{"formula": "PrIrGe", "sg": "Pnma", "xc": "r2SCAN meta-GGA", "⟨V_Bader⟩(Pr) [Å3]": 19.5, "⟨V_Bader⟩(Ir) [Å3]": 23.5, "⟨V_Bader⟩(Ge) [Å3]": 17.4}
{"formula": "La7ScAl8O24", "sg": "Pm-3m", "xc": "r2SCAN meta-GGA", "⟨V_Bader⟩(La) [Å3]": 16.5, "⟨V_Bader⟩(Sc) [Å3]": 10.2, "⟨V_Bader⟩(Al) [Å3]": 3.0, "⟨V_Bader⟩(O) [Å3]": 11.6}
{"formula": "monoclinic KErW2O8", "xc": "r2SCAN meta-GGA", "⟨V_Bader⟩(K) [Å3]": 18.1, "⟨V_Bader⟩(Er) [Å3]": 12.4, "⟨V_Bader⟩(W) [Å3]": 9.1, "⟨V_Bader⟩(O) [Å3]": 13.3}
{"formula": "Mn2InCr3Se8", "sg": "R-3m", "xc": "r2SCAN meta-GGA", "⟨V_Bader⟩(Mn) [Å3]": 15.7, "⟨V_Bader⟩(In) [Å3]": 16.1, "⟨V_Bader⟩(Cr) [Å3]": 11.0, "⟨V_Bader⟩(Se) [Å3]": 29.5}
{"formula": "GdNiAl4", "sg": "Cmcm", "xc": "r2SCAN meta-GGA", "⟨V_Bader⟩(Gd) [Å3]": 18.0, "⟨V_Bader⟩(Ni) [Å3]": 27.6, "⟨V_Bader⟩(Al) [Å3]": 14.4}
{"formula": "C9H6N2S", "sg": "P-1", "xc": "r2SCAN+rVV10", "⟨V_Bader⟩(C) [Å3]": 10.3, "⟨V_Bader⟩(H) [Å3]": 6.5, "⟨V_Bader⟩(N) [Å3]": 22.6, "⟨V_Bader⟩(S) [Å3]": 25.7}
{"formula": "ZnNiMnF6", "sg": "P-31c", "xc": "r2SCAN+U", "⟨V_Bader⟩(Zn) [Å3]": 8.5, "⟨V_Bader⟩(Ni) [Å3]": 8.7, "⟨V_Bader⟩(Mn) [Å3]": 10.2, "⟨V_Bader⟩(F) [Å3]": 13.2}
{"formula": "La4As2N2Se", "sg": "C2/m", "xc": "r2SCAN+rVV10", "⟨V_Bader⟩(La) [Å3]": 24.7, "⟨V_Bader⟩(As) [Å3]": 37.6, "⟨V_Bader⟩(N) [Å3]": 16.5, "⟨V_Bader⟩(Se) [Å3]": 37.2}
{"formula": "LaRhIrSb2", "sg": "P4/nmm", "xc": "r2SCAN meta-GGA", "⟨V_Bader⟩(La) [Å3]": 22.3, "⟨V_Bader⟩(Rh) [Å3]": 21.0, "⟨V_Bader⟩(Ir) [Å3]": 24.0, "⟨V_Bader⟩(Sb) [Å3]": 21.2}
{"formula": "YScPt6", "sg": "P4/mmm", "xc": "r2SCAN meta-GGA", "⟨V_Bader⟩(Y) [Å3]": 12.1, "⟨V_Bader⟩(Sc) [Å3]": 9.2, "⟨V_Bader⟩(Pt) [Å3]": 18.4}
{"formula": "RaZnOS", "sg": "Cmcm", "xc": "r2SCAN meta-GGA", "⟨V_Bader⟩(Ra) [Å3]": 27.5, "⟨V_Bader⟩(Zn) [Å3]": 11.8, "⟨V_Bader⟩(O) [Å3]": 14.7, "⟨V_Bader⟩(S) [Å3]": 28.9}
{"formula": "Sc2AgIn5", "sg": "Pbam", "xc": "r2SCAN meta-GGA", "⟨V_Bader⟩(Sc) [Å3]": 12.8, "⟨V_Bader⟩(Ag) [Å3]": 22.4, "⟨V_Bader⟩(In) [Å3]": 25.0}